{"formula": "VCrIr3Co3", "sg": "P-6m2", "xc": "MACE-MPA-0 (machine-learned potential)", "formation energy per atom [eV per atom]": -0.20}